With r2SCAN+rVV10, we obtain for monoclinic HoCsGeSe₃ (P2₁/m, monoclinic) a b-axis hole mass mh,b of 0.45 m_0, a mh* along [101] of 0.99 m_0 and a hole eff. mass (13° from [10−1]) of 22 m_0.
Calculations on orthorhombic NpLiSb₂O₈ (Cmmm, orthorhombic) with r2SCAN+U yield a hull distance of 50 meV/atom and a density of 6.78 g/cc.
With r²SCAN, we obtain for triclinic BaAgSe₂O₈ (P-1, triclinic) a V/N of 15 Å3/atom.
With r2SCAN + SOC, we obtain for rhombohedral ordered Hg₀.₇₅Cd₀.₂₅Cl₂ (R-3m, rhombohedral) a valence-band spin-splitting energy of 0.00 meV, a valence-band spin-splitting coefficient α of 0.00 eV Å, a spin splitting ΔCB of 0.00 meV and a linear spin-splitting coefficient of the conduction band of 0.00 eV Å.
With r2SCAN+rVV10, we obtain for monoclinic KSbOSe (Cc, monoclinic) a magnitude of the Sb quadrupole coupling constant of 414 MHz, a position of the highest-frequency peak in the antimony NQR spectrum of 121 MHz, an electric field gradient (EFG) Vzz at oxygen nuclei of -9.02 ×10²¹ V/m², an EFG asymmetry (O) of 0.83, a magnitude of the O quadrupole coupling constant of 5.58 MHz and a position of the highest-frequency peak in the oxygen NQR spectrum of 1.52 MHz.
Calculations on cubic AuPt₄La (F-43m, cubic) with r²SCAN yield a mean La Bader volume of 18.2 Å^3, a mean Pt Bader volume of 18.1 Å^3 and a mean Au Bader volume of 20.6 Å^3.
Calculations on InSn2Bi (I4/mmm) with r2SCAN+rVV10 yield a free-carrier plasma frequency of 8.90 eV, a r.m.s. Fermi speed of 12.9 ×10⁵ m/s, a ρ0λ product of 8.36 ×10⁻¹⁶ Ω m², an ωp,min of 8.57 eV, a maximum Drude plasma frequency of 9.06 eV and a ρ0λ along the best axis of 8.23 ×10⁻¹⁶ Ω m².
With r2SCAN+rVV10, we obtain for orthorhombic InYbCsTe₃ (Cmcm, orthorhombic) a mean Bader charge on cesium atoms of 0.78 e, a mean Bader charge on ytterbium atoms of 1.50 e, a mean Bader charge on indium atoms of 0.70 e and a mean Bader charge on tellurium atoms of -0.99 e.